## LaBr2Cl (Cmcm)
HISS results
Debye temperature from elastic constants: 128.9 K

## MoTiW2Si4 (Pm)
PBEsol results
Debye temperature from elastic constants: 481.4 K

## Zr3C2 (C2/m)
PBEsol results
Debye temperature from elastic constants: 552.4 K

## VNbNiO6 (P1)
r²SCAN results
Debye temperature from elastic constants: 408.3 K

## MoNb4N5 (Amm2)
PBEsol results
Debye temperature from elastic constants: 784.8 K

## Mg2SnSiN4 (I-4)
PBEsol results
Debye temperature from elastic constants: 608.5 K

## ordered BaGaTa0.5Nb0.5O5 (P-1)
MACE-MPA-0 (machine-learned potential) results
Debye temperature from elastic constants: 366.2 K

## CuLa2Ca (R-3m)
PBEsol results
Debye temperature from elastic constants: 130.9 K

## AlCoTi (I4mm)
HSE06 results
Debye temperature from elastic constants: 551.2 K

## CuInSnS4 (I-4)
optB88-vdW results
Debye temperature from elastic constants: 171.2 K

## ordered Sc0.6In0.4N (I4/mmm)
r²SCAN results
Debye temperature from elastic constants: 674.7 K

## ZnLa2Ca (P4/mmm)
HSE06 results
Debye temperature from elastic constants: 209.3 K